Simulation summary

Hf₄Co₄Ge₇ in I4/mmm, no. 139 by DFT-r2SCAN => magnetic moment 0.0 Bohr magnetons per atom
CuTaO3 in C2/m by DFT-PBEsol => calculated density 7.04 g cm⁻³, formation energy with respect to competing phases 44 meV atom⁻¹
BaMg2GaSi in I4mm, (103) surface by DFT-r2SCAN => non-dissociative H₂ adsorption energy with the r2SCAN functional -0.08 eV
HoCo2Si2 in I4/mmm by DFT-r2SCAN => enthalpy of formation -0.8 eV atom⁻¹